First-principles data

NiCoRu [#107] by DFT-LDA (remark: doubtful: it includes the strain energy of another functional's geometry) -> enthalpy of formation 0.13 eV atom⁻¹
Hf2V2S3Se5, sheet by DFT (PBEsol) -> enthalpy of formation -1.06 eV atom⁻¹
GeHfO4 [#4] by DFT-LDA (remark: doubtful: it includes the strain energy of another functional's geometry) -> enthalpy of formation -2.69 eV atom⁻¹
CdSbSe3 [#12] by revPBE+D3(BJ) (remark: doubtful: it includes the strain energy of another functional's geometry) -> enthalpy of formation -0.17 eV atom⁻¹
Ga2Cu3ScO6 [#12] by SevenNet-0+D3(BJ) (machine-learned potential) -> enthalpy of formation -1.71 eV atom⁻¹
Fe2CoPdB2 [Pma2] by DFT (PBEsol) -> enthalpy of formation -0.21 eV atom⁻¹
In3P2Sb [#156] by rSCAN (remark: doubtful: it includes the strain energy of another functional's geometry) -> enthalpy of formation -0.28 eV atom⁻¹
ordered PbHf0.5Ti0.5O3 [#99], started as Cm by MACE-MPA-0 (machine-learned potential) -> enthalpy of formation -2.60 eV atom⁻¹
Nb3SnPb2O9 [#164] by DFT (PBEsol) -> enthalpy of formation -2.03 eV atom⁻¹
VTaNbO6 [C2/m] by DFT (PBEsol) -> enthalpy of formation -2.63 eV atom⁻¹
Zn2PbPSb [#99] by DFT (PBEsol) -> enthalpy of formation 0.13 eV atom⁻¹
Si7C6Ge [R3m] by r2SCAN+rVV10 -> enthalpy of formation -0.14 eV atom⁻¹